DFT results

## SiOCH, modeled as methylated amorphous SiO<sub>2</sub> with 2.8 Si-CH<sub>3</sub> and 1.4 OH per nm², reaction [C4H10O3P]* + Ru(chd)(CO)3 → [C4H10O3P]Ru(chd)(CO)2* + CO (Ru(chd)(CO)3 = tricarbonyl(1,3-cyclohexadiene)ruthenium) at a full inhibitor layer of butylphosphonic acid (bound by BuPO3H2 + OH* → PC4H10O3* + H2O; 0.7 per nm²), surface cell area 1.45 nm²
ωB97M-V//r2SCAN+rVV10 results
remark: not checked against measurements; an unconfirmed saddle; one patch of a glass that a learned potential made; the slab may have a lower form
transition-state energy referenced to the reactants at infinite separation: 1.75 eV
activation energy E<sub>a</sub> referenced to the adsorbed state: 2.50 eV